[rev-vdW-DF2] CH3OH* → CH2OH* + H* on Ir(111) precovered with 2.9 CH2CHCH2/nm², 1.03 nm² cell (remark: not checked against measurements): reaction energy (each species adsorbed separately) = -0.11 eV
[DFT (r2SCAN)] amorphous In-Ga-Zn oxide (In:Ga:Zn = 1:1:2), Zn atom (neighbours O at 1.83, 1.93 and 2.02 Å; nearest metal In at 3.19 Å; 2.32 Å from the defect) at an O vacancy (charge +2; the missing O was bonded to 2 In and 2 Zn; nearest metals Zn at 2.3 Å, In at 2.3 Å, In at 2.3 Å, Zn at 2.8 Å and Zn at 3.2 Å) (remark: not checked against measurements; a learned potential made the glass; without the cell's charged background, about 0.2 eV higher per unit of positive charge; with the core hole its sign may differ): initial-state Zn 1s binding-energy shift (relative to its element's mean in the defect-free film) = 1.18 eV, initial-state Zn 1s binding-energy shift (relative to the same atom without the defect) = 1.34 eV
[RPBE] a single Co adatom on Cu(111) with Ga in a quarter of its top layer (remark: the same calculation in r2SCAN+rVV10 missed its lab check on metal adatoms; the added element's arrangement is assumed): adsorption energy from the free atom (negative if bound) = -2.331 eV
[DFT (r2SCAN)] Ge, cadmium on a lattice site (CdGe), in its lowest form at each charge: isotropic principal value of the elastic dipole (positive if it expands the crystal) (charge -2, Fermi level at the valence band top) = 5.6 eV
[PW6B95-D3(BJ)//ωB97X-D3(BJ)] reaction of Pt(NH2)F5 with NH3 to form Pt(NH2)2F4 and HF in the gas phase (remark: the same calculation in ωB97M-V missed its lab check on transition metals' reaction enthalpies; spin-contaminated; a species has a lower, rearranged form; strong spin-orbit coupling is left out): reaction enthalpy at 298 K = -120.3 kJ/mol
[PBEsol on r2SCAN+rVV10 geometries] short-circuited TiN(111)/Pca2_1-Hf0.5Zr0.5O2(001)/TiN(111) heterostructure with each electrode terminated by its N plane, 8 cation planes thick, ordered alloy, rock-salt TiN strained to fit the film, abrupt single-domain model, polarization counted from cubic fluorite, with 1/2 H added for each outermost cation at its top interface, polarized away from the top interface (remark: not checked against measurements; an electrode reconstructed): out-of-plane electric field in the film (negative if it opposes the polarization) = 12.4 MV/cm
[hybrid DFT (HSE06)] cubic diamond (C), sulfur on a lattice site (SC), charge -1, spin 1/2, about C2v symmetry, nucleus: C with 4 C at 1.52 to 1.55 Å, 3.75 Å from the atom with the most spin, mean of 4 alike (remark: probably depends on the cell's size): principal ¹³C hyperfine value (smallest in size) = 25.6 MHz, principal ¹³C hyperfine value (middle in size) = 25.7 MHz, principal ¹³C hyperfine value (largest in size) = 28.8 MHz, core-polarization part of the isotropic ¹³C hyperfine coupling = -0.47 MHz
[rev-vdW-DF2] alpha-cristobalite SiO2 (101) surface carrying 4.9 × 10¹⁴ single silanols/cm², band of the bend of OH bonded to Si (mixed with the Si-O stretch of OH bonded to Si; the lower in wavenumber of 2 such; one mode per cell) at the reacting site after the step O-Hf(C5H5)(OH)2* + H2O → O-Hf(OH)3* + CpH (earlier: HfCp(NMe2)3 binds at O-H and loses NMe2 as HNMe2, then H2O replaces the grafted group's NMe2 with OH, releasing HNMe2 (twice)), 1.6 nm² cell (remark: not checked against measurements; the product may have lower forms): infrared intensity (per cell, field normal to the surface) = 19 km/mol
[r2SCAN + T-matrix and Boltzmann transport] Si, tungsten on a lattice site (WSi), charge -1, 1 unpaired electron, no free-carrier scattering, 1e20 defects/cm³ (remark: this method missed its lab check on dopants that give free carriers; leaves out scattering by the defect's spin or reorientation; sensitive to a small gap between the defect's levels): mean phonon-defect scattering rate (1 THz) = 1.3 ns⁻¹, mean phonon-defect scattering rate (1.5 THz) = 13 ns⁻¹, mean phonon-defect scattering rate (2 THz) = 310 ns⁻¹, mean phonon-defect scattering rate (3 THz) = 96 ns⁻¹, mean phonon-defect scattering rate (4 THz) = 140 ns⁻¹, mean phonon-defect scattering rate (6 THz) = 120 ns⁻¹
[LAK on r2SCAN geometries] amorphous oxide of In and Zn in the atomic ratio 1:1, Zn atom (bonded to 3 O; to 4 O without the defect; 1.80 Å from the defect) at an O vacancy (charge 0; the missing O was bonded to 1 In and 2 Zn; nearest metals In at 1.2 Å, Zn at 1.8 Å, Zn at 1.8 Å, In at 3.4 Å and Zn at 3.5 Å) (remark: such values missed their lab check; a learned potential made the glass): quadrupole coupling C_Q of ⁶⁷Zn = -15.1 MHz
[hybrid DFT (HSE06)] BN (space group F-43m), pair made of a missing boron atom and a silicon-for-boron substitution (VB–SiB), charge +1, spin 3/2, about Cs symmetry, nucleus: B with 4 N at 1.53 to 1.58 Å, 1.53 Å from the atom with the most spin (remark: in a test radical the isotropic part was over 25% off the all-electron value): principal ¹¹B hyperfine value (smallest in size) = -4.21 MHz, principal ¹¹B hyperfine value (middle in size) = -7.21 MHz, principal ¹¹B hyperfine value (largest in size) = -7.99 MHz, core-polarization part of the isotropic ¹¹B hyperfine coupling = 0.51 MHz
[DD-RSH-CAM] BiSbTe3 (space group P2/m), ruthenium-for-antimony substitution (RuSb), an ordered alloy: distance from the Ru atom to its nearest neighbour, Te (charge -1) = 2.69 Å, displacement of the Ru atom from the lattice site (charge -1) = 0.25 Å
[RPBE on r2SCAN geometries] OsAl (space group Pm-3m), vacancy-mediated migration of tantalum, starting from Ta on Os's site and a vacancy of Os, whose lowest pair has Ta moved to Al's site (remark: not checked against measurements; the host rearranges differently round the pair and the lone vacancy): solute-vacancy binding energy (positive if they attract) = 0.89 eV
[r2SCAN on HSE06 geometries] InGaZnO4 (space group P2/m), vacancy of O, Ga and Zn ordered in rows, charge +1, spin 1/2, on the O site with 3 In and 1 Zn at a mean 2.12 Å, about Cs symmetry, nucleus: In with 6 O at 2.15 to 2.21 Å, 5.81 Å from the atom with the most spin (remark: this charge is never the stable one): quadrupole coupling eQVzz/h of ¹¹⁵In = 145 MHz, net spin on the atom (in its Voronoi cell) = 0.002 electrons
[r2SCAN ΔSCF on r2SCAN+rVV10 geometries] bare monoclinic ZrO2(-111), C atom (in C2H5; bonded to 3 H and C) of the adsorbed product of the step ZnEt* → Zn* + Et* (earlier: ZnEt2 dissociates at its bond to Et), coverage 0.75 per nm² (remark: not checked against measurements; the product may have lower forms): core-level C 1s binding-energy shift (relative to C bonded to 3 H and C in gaseous ZnEt2) = -1.01 eV, initial-state part of the C 1s shift (relative to C bonded to 3 H and C in gaseous ZnEt2) = 0.45 eV, final-state (screening) part of the C 1s shift (relative to C bonded to 3 H and C in gaseous ZnEt2) = -1.46 eV
[rev-vdW-DF2] reaction TiF4* + Si* → TiF3* + SiF* on Si/Ti-terminated C54-TiSi2(131) (axes a < b < c) (remark: this method puts whole depositions too far uphill): reaction energy (each species adsorbed separately) = 0.02 eV
[r2SCAN+rVV10 on rescaled rev-vdW-DF2 geometries] subsurface interstitial C under the Ni-terminated δ-Ni2Si(100) surface, axes b < a < c, 1.9 C atoms/nm², most stable site 2.15 to 4.3 Å deep (remark: the same calculation in rev-vdW-DF2 missed its lab check on pure metals): energy relative to C on the surface = 1.45 eV
[harmonic transition-state theory on optB88-vdW//rev-vdW-DF2] elementary step Al(CH3)2(Cp)* -> Al(CH3)2* + (Cp)* on the Al/Ru-terminated RuAl(110) slab (remark: the same calculation in rev-vdW-DF2 missed its lab check on barriers; further bonds break past the saddle): log10 of the backward rate constant in s⁻¹ (300 °C, per site at unit coverages) = 7.4, log10 of the reaction probability per collision from the gas (300 °C) = 0.0
[hybrid DFT (HSE06)] N_O point defect close to the interface of amorphous SiO2 on amorphous InGaZnO4, 2.5 Å into the amorphous InGaZnO4 from interface 1, at a site bonded to 1 Ga + 1 In + 1 Zn (remark: one site in one model; shallow levels aren't counted; includes a wider rearrangement of the stack; a more oxidized form may be more stable; its depth differs with its charge): stable charge with the Fermi level at the VBM of amorphous InGaZnO4 = 5 e, stable charge with the Fermi level at the CBM of amorphous InGaZnO4 = -1 e
[DFT (r2SCAN)] Mo (space group Im-3m), ordered substitutional alloy with Fe occupying 1/16 of the Mo sites, neutral Mo15Fe cell of symmetry Pm-3m, in tension along [100], other stresses relaxed: volume change (at 12.5% tensile strain) = 4.9 %, volume change (at 13.8% tensile strain) = 5.0 %, volume change (at 15% tensile strain) = 5.0 %
[HSE06 on r2SCAN geometries] amorphous In-Ga-Zn oxide (In:Ga:Zn = 2:3:1), In atom (bonded to 6 O; 2.85 Å from the defect) at an O vacancy holding two H (charge +2; as one H on metal and a hydroxyl; the missing O was bonded to 1 In and 2 Ga; nearest metals Ga at 1.9 Å, In at 2.1 Å, Ga at 2.5 Å, In at 3.1 Å and Ga at 3.5 Å) (remark: such values missed their lab check, which had only other elements; a learned potential made the glass): quadrupole coupling C_Q of ¹¹⁵In = -269 MHz
[DD-PBE0 on HSE06 geometries] sapphire (Al2O3), pair made of interstitial copper and a nitrogen-for-oxygen substitution (Cu_{i}–N_{O}), charge +1, spin 1/2, about C1 symmetry, nucleus: Al with 5 O at 1.83 to 2.12 Å and 1 N at 1.88 Å, 2.8 Å from the atom with the most spin (remark: the isotropic part lacks core polarization): isotropic ²⁷Al hyperfine coupling a = -7.40 MHz, axial ²⁷Al hyperfine coupling b (A∥ = a + 2b) = 0.61 MHz
[DFT (r2SCAN)] F-43m ZnSe containing 6.9×10²⁰ cm⁻³ of Li_Zn defects (3.12% of Zn sites), periodic array of neutral dopants, at the undoped r2SCAN lattice, no spin-orbit coupling (remark: not checked against measurements): number of free holes per dopant = 1
[LAK with a full core hole on r2SCAN geometries] amorphous oxide of In and Ga in the atomic ratio 2:1, O atom (neighbours Ga at 1.90 Å (which has 5 O), In at 2.03 Å (4 O), In at 2.04 Å (5 O)), defect-free, quenched sample 1, 1 eV broadening, energy scale calibrated to ZnO's measured peak (remark: such values missed their lab check; a learned potential made the glass): onset of the O K-edge absorption (where the cross-section reaches 0.25 Mb) = 531.79 eV, centroid of the O K-edge absorption (over 528 to 548 eV) = 538.83 eV, peak energy of the O K-edge absorption (1st of 5 peaks) = 533.1 eV, peak energy of the O K-edge absorption (2nd of 5 peaks) = 535.3 eV, peak energy of the O K-edge absorption (3rd of 5 peaks) = 538.0 eV, peak energy of the O K-edge absorption (4th of 5 peaks) = 541.5 eV
[HSE06 + one-dimensional multiphonon theory] HfZrO4 (space group Pc), oxygen interstitial (O_{i}), net spin 0 μB at charge +2 and 1 μB at charge +1, in a metastable form at charge +2 (remark: one charge is never the lowest (negative U); one vibration describes it poorly; from an extrapolated curve; such values missed their lab check badly, and real capture can be far faster): direct multiphonon capture cross-section at 300 K (electron capture at charge +2) = 1.1e-14 cm², direct multiphonon capture cross-section at 150 K (electron capture at charge +2) = 1.6e-14 cm², direct multiphonon capture cross-section at 450 K (electron capture at charge +2) = 9.7e-15 cm², direct multiphonon capture coefficient at 300 K (electron capture at charge +2) = 9.2e-08 cm³/s, activation energy of the capture cross-section near 300 K (electron capture at charge +2) = -0.01 eV
[HSE06-D3(BJ)//r2SCAN+rVV10] H-covered, Si-terminated Ge(001)-2×1 surface, reaction H* + H* → H2(g) (recombinative desorption) at neighbouring atoms of two dimers in one row (Si-H and Si-H), 2.56 nm² cell (remark: not checked against measurements): reaction energy (to the separated products) = 2.31 eV, reaction energy (to the adsorbed products, before desorption) = 2.23 eV, desorption energy of the gaseous product = 0.08 eV
[ωB97X-D3(BJ)] transition state of the gas-phase ligand exchange Cu(dmap)2 + Al(CH3)2Cl → Cu(dmap)Cl + Al(dmap)(CH3)2, doublet path; dmap: 1-dimethylamino-2-propoxide: Cu-O distance (breaking bond) = 1.98 Å, Cu-O Mayer bond order (breaking bond) = 0.49, Al-Cl distance (breaking bond) = 2.23 Å, Al-Cl Mayer bond order (breaking bond) = 0.84, Cu-Cl distance (forming bond) = 2.94 Å, Cu-Cl Mayer bond order (forming bond) = 0.17
[PBEsol ΔSCF on HSE06 geometries] HfO2 on Si(001), Si atom (bonded to 1 Cl at 2.14 Å and 3 Si at 2.31 to 2.41 Å; bonded to the added Cl; 1.0 Å into the Si from the interface) at a Si dangling bond (backed by three Si) with added Cl (charge 0; at the interface) in a stack (remark: atoms' shifts narrowly missed their lab check; one small model of the interface; the frozen core made Si's shifts 12% too large in test molecules): core-level Si 2p binding-energy shift (relative to the same atom without the defect) = 0.41 eV, initial-state part of the Si 2p shift (relative to the same atom without the defect) = 0.40 eV, final-state (screening) part of the Si 2p shift (relative to the same atom without the defect) = 0.01 eV
[HSE06 ΔSCF on r2SCAN geometries] monoclinic HfO2, pair made of interstitial fluorine and a zirconium-for-hafnium substitution (F_{i}–Zr_{Hf}), charge -1, atom: Zr with 7 O at 2.07 to 2.36 Å and 1 F at 2.43 Å, part of the defect (remark: such values missed their lab check, which had only other elements): core-level Zr 3d binding-energy shift (relative to Zr on Hf's site at charge 0) = 0.08 eV
[r2SCAN with HSE06 band edges] MgZnO2 (space group Pmc21), indium-for-zinc substitution (InZn), an ordered alloy, with the pure elements as reservoirs (remark: not checked against measurements): formation energy with Fermi level in mid gap = -0.37 eV, most stable charge with Fermi level in mid gap = 1 e
[ωB97M-V//ωB97X-D3(BJ)] an intermediate of the gas-phase protolysis Ir(hfac)(CO)2 + N2H4 → Ir(NH2NH)(CO)2 + Hhfac, singlet, whose only reacting bonds are the old H-N and the new Ir-N; Hhfac: hexafluoroacetylacetone (enol), hfac: hexafluoroacetylacetonate (remark: not checked against measurements): enthalpy at 298 K relative to the separated reactants = 21.4 kJ/mol
[HSE06-D3(BJ)//r2SCAN+rVV10] otherwise clean GaN(10-10), with one Mg atom in the nearest like top site that isn't bonded to the site, reaction CH3* + H* → CH4(g) (recombinative desorption) at two bonded surface atoms (Ga-CH3 and N-H), 1.32 nm² cell (remark: not checked against measurements): reaction energy (to the separated products) = 1.56 eV, reaction energy (to the adsorbed products, before desorption) = 1.27 eV, desorption energy of the gaseous product = 0.29 eV